IrHf₂TaO₈ (iridium hafnium tantalum oxide) in Cmm2
functional: LDA
hole eff. mass (directional harmonic avg.): 1.520 m_e

Cd₂AsCl in R3m, +2.4% biaxial strain in the (0001) plane
functional: GGA-PBE
remark: without LO-TO splitting
highest optical phonon frequency at Γ: 203 cm-1

La₂FeAlO₆ (lanthanum iron aluminum oxide) in Fm-3m, at 5 GPa
functional: PBEsol+U
calculated band-gap energy: 2.06 eV

Ca2ZrTiO6 in I4/m
functional: optB86b-vdW
calculated direct band gap: 2.905 eV